{"formula": "orthorhombic Ca₂Ga₂O₅", "sg": "Ima2, No. 46", "xc": "HSE06", "calculated band gap [eV]": 3.97}
{"formula": "monoclinic Ag₃Cu₇", "sg": "C2/m, No. 12", "xc": "r2SCAN", "calculated band gap [eV]": 0.00}
{"formula": "orthorhombic Sr₂Au₃Ag₄", "sg": "Fmmm, No. 69", "case": "-1.5% [001] uniaxial strain", "xc": "HSE06", "calculated band gap [eV]": 0.00}
{"formula": "ScAl3N4", "sg": "P-43m", "xc": "r²SCAN+SOC", "calculated band gap [eV]": 3.74}